r2SCAN, averaged at 300 K, over all directions gives LiZnBeAlS4 (I-4) an average hole effective mass of 1.07 m₀. r2SCAN, without spin-orbit coupling, averaged at 300 K gives MgP₂ (P4₁2₁2, no. 92) an average hole effective mass of 1.61 m₀. a calculation of effective masses (r2SCAN on HSE06's structure, without spin-orbit coupling) predicts that Li₃Ga₂N₃ (P6₃mc, no. 186) has an average hole effective mass of 1.75 m₀, a hole effective mass in the lightest direction of 1.18 m₀, a valence-band DOS effective mass of 4.16 m₀, an energy separation to the next band at the valence band maximum of 0.00 eV, a minimum VB1–VB2 splitting over states near the VBM of 0.00 eV and an abs(E_v↑ − E_v↓) of 0.00 eV. r2SCAN+rVV10, without spin-orbit coupling, averaged at 300 K, over all directions predicts that AsS₃ (I2₁3, no. 199) has an average hole effective mass of 2.87 m₀. r2SCAN, averaged at 300 K, over all directions predicts that quicklime (P6₃/mmc, no. 194) has an average hole effective mass of 0.98 m₀. r2SCAN+rVV10, without spin-orbit coupling, averaged at 300 K, over all directions gives Rb₅K₂Ag₈V₅O₂₀ (C2, no. 5) an average hole effective mass of 2.24 m₀. r2SCAN, averaged at 300 K, over all directions predicts that LaBiAl₂O₆ (Cmc2₁, no. 36) has an average hole effective mass of 1.79 m₀. r2SCAN+rVV10, averaged at 300 K predicts that TlHo₂(AsO₄)₃ (C2/c, no. 15) has an average hole effective mass of 5.48 m₀. r2SCAN, averaged at 300 K, over all directions gives ilmenite-type MgGeO3 (R-3) an average hole effective mass of 3.39 m₀. r2SCAN, without spin-orbit coupling, averaged at 300 K, over all directions gives GdCu₁₈In₉Ga₈O₃₆ (P-3m1, no. 164) an average hole effective mass of 4.87 m₀. r2SCAN+rVV10, averaged at 300 K gives Al2TaSbO8 (Imm2) an average hole effective mass of 1.64 m₀. r2SCAN, averaged at 300 K, over all directions predicts that silicon carbide (P6₃, no. 173) has an average hole effective mass of 0.68 m₀. When SiC (phase not stated) is measured, the hole mass is 1 m_e (mean value). r2SCAN+rVV10, averaged at 300 K gives Na₃TlF₆ (P2₁/c, no. 14) an average hole effective mass of 23.76 m₀. r2SCAN, averaged at 300 K, over all directions predicts that Y2AgGaO5 (P31m) has an average hole effective mass of 3.53 m₀. r2SCAN, averaged at 300 K, over all directions predicts that Si₁₆C₁₅N (Pm, no. 6) has an average hole effective mass of 0.92 m₀. r2SCAN, without spin-orbit coupling, averaged at 300 K, over all directions predicts that Ti₁₅Sn₄WO₄₀ (P1, no. 1) has an average hole effective mass of 26.16 m₀. r2SCAN+rVV10, without spin-orbit coupling, averaged at 300 K, over all directions predicts that Cs₂AgYCl₆ (Fm-3m, no. 225) has an average hole effective mass of 1.22 m₀.